Calculated properties

K2CuIrH6(11-20) surface (P-3m1), d_slab = 8.4 Å by vdW-DF3-opt1 => electron affinity 2.5 eV
MgPb2I6 (C2/m), atomically thin sheet, 3 layers thick by HISS+SOC => electron affinity 4.1 eV
LaBiO2Se (P21/m), (010) surface, 8.1 Å film by HSE12s => electron affinity 1.8 eV
CaZn2P2 (P-3m1), (10-11) surface, 9.2 Å film by DFT-PBEsol => electron affinity 3.9 eV